Calculated properties

With LAK ΔSCF on r²SCAN geometries, we obtain for an O atom (neighbours Ga at 1.85 Å (which has 4 O), Zn at 2.10 Å (4 O), Zn at 2.14 Å (5 O), In at 2.22 Å (4 O); 2.32 Å from the defect) at an O vacancy (charge 0; the missing O was bonded to 2 In, 1 Ga and 1 Zn; nearest metals In at 2.0 Å, In at 2.1 Å, Ga at 2.4 Å, Zn at 2.4 Å and In at 3.2 Å) in amorphous InGaZnO4 (remark: not checked against measurements; a learned potential made the glass) an O 1s binding energy relative to the average for oxygen in the defect-free film of 0.02 eV.